Simulation summary

When an O atom (bonded to 1 In, 1 Ga and 2 Zn; 3.26 Å from the defect) at interstitial H (charge -1; as a hydroxyl; nearest metals Zn at 2.4 Å, Zn at 2.4 Å, In at 2.5 Å, Ga at 2.6 Å and In at 2.6 Å) in amorphous InGaZnO4 (cooled at 270 K/ps) is calculated with r2SCAN (remark: not checked against measurements; a learned potential made the glass; metals trap two of the electrons, and in HSE06 such forms are almost never as stable as charge +1; without the cell's charged background, about 0.2 eV higher per unit of positive charge; with the core hole its sign may differ), the initial-state O 1s binding-energy shift (relative to its element's mean in the defect-free film) is 0.17 eV and the initial-state O 1s binding-energy shift (relative to the same atom without the defect) is 0.01 eV.